{"compound": "Cu3Ir", "space_group": "Pm-3m", "method": "r²SCAN", "volume [Å³ per atom]": 12.3}
{"compound": "C15 LaPt2", "space_group": "Fd-3m", "method": "PBEsol", "Poisson's ratio (Hill average)": 0.309, "longitudinal speed of sound in a polycrystal [km/s]": 4.165, "transverse speed of sound in a polycrystal [km/s]": 2.192, "elastic Debye temperature [K]": 271.8, "experimental value": "Debye temperature = 236 K"}